Simulation summary

crystal	symmetry	system	functional	remark	result
In2GaN3	Cmc21	(100) surface, 15.6 Å film	PBE	-	calculated band gap 0.42 eV
hexagonal PdNiSi	P-62m, no. 189	-	LDA	doubtful: it includes the strain energy of another functional's geometry	formation energy -0.68 eV per atom